Computed values

the reaction Ru(CF3C(O)CC(CF3)O)(hfac)* → Ru(hfac)* + CF3C(O)CC(CF3)O* on Ru(0001) (hfac: hexafluoroacetylacetonate) was studied in r2SCAN+rVV10//rev-vdW-DF2 (remark: the same calculation in rev-vdW-DF2 missed its lab check; the barrier may be too low, as DFT didn't follow the whole path; DFT didn't follow the whole path), where its reaction barrier measured from the adsorbed reactant equals 1.09 eV.
Within HSE06 ΔSCF on r2SCAN geometries, an O atom (neighbours Ga at 1.87 Å (which has 4 O), Ga at 1.89 Å (4 O), Zn at 1.90 Å (4 O); 2.84 Å from the defect) at an O vacancy holding one H (charge +1; as H on metal; the missing O was bonded to 3 Ga; nearest metals Ga at 1.7 Å, Ga at 2.0 Å, Ga at 2.7 Å, Zn at 3.2 Å and Zn at 3.2 Å) in amorphous GaZnO_x (Ga/Zn = 1/1) (remark: not checked against measurements; a learned potential made the glass; without the cell's charged background, about 0.2 eV higher per unit of positive charge) is found to have an O 1s BE shift vs. mean O BE of the defect-free film of 0.07 eV.